| compound | space group | system | functional | remark | net spin moment [μB per atom] | observed |
|---|---|---|---|---|---|---|
| CuPtMn2 | F-43m | - | AM05 | not the ground state | 1.78 | - |
| Ca2YMn3O7 | Pmmm, No. 47 | - | r2SCAN | - | 0.95 | - |
| fcc iron | Fm-3m, No. 225 | - | PBE | not the ground state | 1.04 | Fe (fcc, Fm-3m): saturation moment per atom = 2.5 μB (film, metastable fcc, epitaxial, high-spin, lattice constant 3.65 A) |
| CoNi2Al3 | P4/mmm, No. 123 | -1% equibiaxial strain in (001) | PBEsol | - | 0.00 | - |
| Fe7Pt8Ni | Cmmm, No. 65 | under 4 GPa | PBEsol | - | 1.44 | - |
| VNbO4 | Pc | -1.6% biaxial strain in the (001) plane | r2SCAN | - | 0.33 | - |
| RuCo5Ni | Cm, No. 8 | - | PBE | - | 1.24 | - |
| Fe7Pd | Cmmm | +1% uniaxial strain along [100] | PBE | - | 2.16 | - |
| KFeS2 (potassium dithioferrate) | C2, No. 5 | fixed KFeSe2 cell | PBEsol | - | 0.00 | - |
| FeCoB2 | Amm2, No. 38 | - | LDA | - | 0.19 | - |
| Ba3BVO7 | P63mc, No. 186 | - | PBE+U | - | 0.00 | - |
| yavapaiite-type BaMoP2O8 | - | +1.6% equibiaxial strain in (001) | LDA | - | 0.17 | - |
| Fe3Pt2 | P4/mmm | spins ferromagnetic | PBEsol | - | 1.81 | - |
| MnCuAlSn | P4mm | - | r2SCAN | - | 0.00 | - |
| Ca2CoAg | P4/mmm | - | PBEsol | - | 0.16 | - |
| MnO2 | Fd-3m | spins alternating (001) planes | PBEsol | - | 0.00 | - |